Computed values

An In atom (bonded to 5 O at 2.04 to 2.25 Å) in a-InGaZnO₄ cooled at a rate of 270 × 10¹² K/s (defect-free, quenched sample 6) was studied in r2SCAN meta-GGA (remark: such values missed their lab check, which had only other elements; a learned potential made the glass), where its quadrupole coupling C_Q of ¹¹⁵In equals 214 MHz and its field-gradient asymmetry η equals 0.73.